With PBEsol+D3, we obtain for La4Ba2SO7 (R3m) (remark: doubtful: it includes the strain energy of another functional's geometry) an excess enthalpy over a mechanical mixture of Fd-3m BaLa2O4 and Fd-3m BaLa2S4 of 20.46 meV/atom.